RbAg3Cl4 in Pm-3m, no. 221 | DFT-LDA (remark: doubtful: the cell and its end members may not have kept one structure) | ΔH_mix relative to RbCl (Fm-3m) and AgCl (Fm-3m): 149.1 meV/atom